{"compound": "(OH + H)/Si(100)-(2×1) (one pair per dimer, all OH on one side of the row)", "system": "S atom (in COS; bonded to C) of reacted COS (inserted into a surface Si-Si bond), adsorption density 0.85 nm⁻²", "method": "r2SCAN+rVV10", "remark": "the surface is metastable, as it has a lower form; other products may be lower", "r(S-C) [angstrom]": 1.64, "height z (z = 0 at the top heavy atom of the adsorbate-free surface) [angstrom]": 1.0}